Simulation summary

[ωB97M-V//ωB97X-D3(BJ)] gaseous SiCpH2, name: (cyclopentadienyl)dihydridosilicon: silicon 3p content of the orbital vacated by vertical electron removal = 63 %, carbon 2p content of the orbital vacated by vertical electron removal = 20 %, silicon 3s content of the orbital vacated by vertical electron removal = 9 %, hydrogen 1s content of the orbital vacated by vertical electron removal = 6 %, hole-orbital RMS radius (vertical ionisation) = 2.0 Å
[r2SCAN] LaAl (space group Cmcm), r2SCAN structure, axes c < b < a: G/A (ballistic) across (001) = 0.251 ×10¹⁵ S/m², G/A (ballistic) across (100) = 0.151 ×10¹⁵ S/m², G/A (ballistic) across (010) = 0.205 ×10¹⁵ S/m², G/A (ballistic) across (110) = 0.190 ×10¹⁵ S/m², G/A (ballistic) across (101) = 0.240 ×10¹⁵ S/m², G/A (ballistic) across (011) = 0.242 ×10¹⁵ S/m²